| compound | space group | system | theory | remark | result |
|---|---|---|---|---|---|
| rhombohedral lanthanum aluminium oxide | R-3c | point defect V_La, in its lowest form at each charge | HSE | rough, as the host's stress is far from linear; the supercell may bias an open shell's anisotropy; not checked against measurements | CTL (-2/-3) referenced to the valence band edge, cell volume changed hydrostatically by -1.5% 0.791 eV; CTL (-2/-3) referenced to the valence band edge, cell volume changed hydrostatically by +1.5% 0.790 eV; (-2/-3) charge transition level above the VBM at +2% biaxial strain in the (001) plane 0.722 eV; (-2/-3) charge transition level above the VBM at -1% strain under uniaxial stress along [100], most favorable defect orientation 0.725 eV |
| an isolated pair of neutral Mn and Ni atoms | - | lowest electronic state found, the interaction energy over the bare nuclei's repulsion | scalar-relativistic r²SCAN | not checked against measurements | screening function φ(0.6 Å) 0.0346; screening function φ(0.7 Å) 0.0222; screening function φ(0.8 Å) 0.0147; screening function φ(0.9 Å) 0.00981; screening function φ(1 Å) 0.00644; screening function φ(1.1 Å) 0.00422 |
| hydroxylated monoclinic HfO2(-111) surface (2.3 terminal OH/nm², 2.3 bridging OH/nm²) | - | O atom (bonded to C, and to Hf of the surface) of intact adsorbed tBuCOOH, coverage 0.76 per nm² | HSE06 ΔSCF on r²SCAN+rVV10 geometries | not checked against measurements; at best metastable, as a reacted form is lower | core-level O 1s binding-energy shift (relative to O bonded to C in gaseous tBuCOOH) -0.59 eV |
| AlMe2Cl adsorbed on 4H-SiC(0001), with one OH on each top Si atom | - | coverage 1.02 per nm², intact | rev-vdW-DF2//r²SCAN+rVV10 | not checked against measurements; an idealized termination | binding energy relative to ½ (Me2AlCl)2 in the gas phase (negative = more stable than the free molecule) -0.22 eV |
| gas-phase dissociation SnF4(thf)⁺ (in loosely held pieces) → SnF4 + THF⁺ | - | thf: tetrahydrofuran | ωB97M-V//ωB97X-D3(BJ) | not checked against measurements | dissociation energy (T = 0 K) 0.26 eV |
| beta-trisilicon tetranitride | P63/m | point defect Hf_Si, charge -1, spin 1/2, about Cs symmetry, nucleus: N with 3 Si at 1.72 to 1.76 Å, 3.19 Å from the atom with the most spin | HSE | - | smallest-magnitude principal value of the ¹⁴N hyperfine tensor 32.2 MHz; intermediate-magnitude principal value of the ¹⁴N hyperfine tensor 32.4 MHz; largest-magnitude principal value of the ¹⁴N hyperfine tensor 37.7 MHz; core-polarization contribution to the ¹⁴N isotropic hyperfine coupling constant -0.95 MHz |
| interstitial Ru atom in amorphous SiOC with 9% C and no H | - | charge +3, mean over cells' lowest sites | r²SCAN | this method missed its lab check; the glass is a bond-switching model | NN distance around Ru 1.80 Å |
| Si3Ge (P-4m2) with Bi on 12.5% of the Ge sites (1.5×10²¹ cm⁻³) | - | ordered alloy, periodic array of neutral dopants, at the undoped r2SCAN lattice, no spin-orbit coupling | r²SCAN | the same calculation in HSE06 missed its lab check | Drude effective mass in the c direction of the dopant-free host with the same number of electrons in rigid bands 0.491 m_e; m*_opt ⊥ c (undoped host, rigid bands, same n) 0.447 m_e |
| amorphous mixed oxide of indium, gallium and zinc in the atomic proportions 3:1:1 | - | Ga atom (neighbours O at 1.83, 1.86, 1.86, 1.93 and 2.15 Å; nearest metal Zn at 2.80 Å; 2.6 Å from the defect) at interstitial H (charge +1; as a hydroxyl; nearest metals Ga at 2.6 Å, In at 2.6 Å, In at 2.6 Å, In at 3.0 Å and Zn at 3.2 Å) | HSE06 ΔSCF on r²SCAN geometries | not checked against measurements; a learned potential made the glass; without the cell's charged background, about 0.2 eV higher per unit of positive charge | ΔEB(Ga 2p) with respect to the pristine-film Ga average 0.29 eV |
| gas-phase reaction GeH3(NCO) → GeH3 + NCO | - | - | ωB97M(2)//PBE0-D3(BJ) | not checked against measurements | bond dissociation enthalpy, ΔH_298 412.6 kJ/mol |
| Hf3Si2 | P4/mbm | - | rev-vdW-DF2 | - | V/N 17.9 Å3/atom |
| SiMe3(NEt2) adsorbed on α-cristobalite SiO2(101) with 4.9 single silanols per nm² | - | coverage 0.61 per nm², intact | ωB97M-V//r²SCAN+rVV10 | the same calculation in r2SCAN+rVV10 missed its lab check | E_ads (negative for stable adsorption) -0.99 eV |